Y3PSb2 (Fmmm) was studied in AM05, where its computed VBM–CBM gap equals 0.00 eV.